Computed values

ScMgCu4In2 [P4/mmm]; r2SCAN; unscreened Drude plasma energy 4.81 eV; minimum unscreened plasma energy over polarizations 4.36 eV; position of the lowest plasmon resonance 12.83 eV; LSPR quality factor −ε′/ε″ (λ = 633 nm) 0.29; solar absorptance αs (opaque) 37 %; luminous transmittance T_lum for a 10 nm thin film 24 %
ZrPd6Cu5 [Cmmm]; r2SCAN; unscreened Drude plasma energy 4.52 eV; minimum unscreened plasma energy over polarizations 3.97 eV; LSPR quality factor −ε′/ε″ (λ = 633 nm) 0.08; solar absorptance αs (opaque) 39 %; luminous transmittance T_lum for a 10 nm thin film 18 %; width of the hyperbolic frequency range 0.00 eV
hexagonal B2Hf4InSn [P-6m2, hexagonal]; r2SCAN; unscreened Drude plasma energy 4.15 eV; minimum unscreened plasma energy over polarizations 1.48 eV; position of the lowest plasmon resonance 16.05 eV; solar absorptance αs (opaque) 47 %; luminous transmittance T_lum for a 10 nm thin film 32 %; width of the hyperbolic frequency range 0.00 eV
orthorhombic Ba2P2Sc [Ibam, orthorhombic]; r²SCAN+rVV10; unscreened Drude plasma energy 2.11 eV; minimum unscreened plasma energy over polarizations 2.03 eV; position of the lowest plasmon resonance 10.54 eV; solar absorptance αs (opaque) 72 %; luminous transmittance T_lum for a 10 nm thin film 69 %; width of the hyperbolic frequency range 0.00 eV
ErNiAl4 [Cmcm]; r2SCAN; unscreened Drude plasma energy 4.42 eV; minimum unscreened plasma energy over polarizations 2.88 eV; position of the lowest plasmon resonance 15.97 eV; solar absorptance αs (opaque) 38 %; luminous transmittance T_lum for a 10 nm thin film 17 %; width of the hyperbolic frequency range 0.00 eV
hexagonal Au2Ga2In [P6_3/mmc, hexagonal]; r2SCAN; unscreened Drude plasma energy 6.59 eV; minimum unscreened plasma energy over polarizations 5.07 eV; position of the lowest plasmon resonance 10.89 eV; LSPR quality factor −ε′/ε″ (λ = 633 nm) 0.20; solar absorptance αs (opaque) 27 %; luminous transmittance T_lum for a 10 nm thin film 12 %
NiGe [P6/mmm]; r2SCAN; unscreened Drude plasma energy 5.02 eV; minimum unscreened plasma energy over polarizations 4.03 eV; position of the lowest plasmon resonance 18.53 eV; LSPR quality factor −ε′/ε″ (λ = 633 nm) 0.48; solar absorptance αs (opaque) 38 %; luminous transmittance T_lum for a 10 nm thin film 33 %
tetragonal Co2GaGe [P4/mmm, tetragonal]; r2SCAN; unscreened Drude plasma energy 5.75 eV; position of the lowest plasmon resonance 20.16 eV; solar absorptance αs (opaque) 46 %; luminous transmittance T_lum for a 10 nm thin film 25 %; width of the hyperbolic frequency range 0.00 eV; average interband contribution to Im(ε) in the 800–2500 nm range 13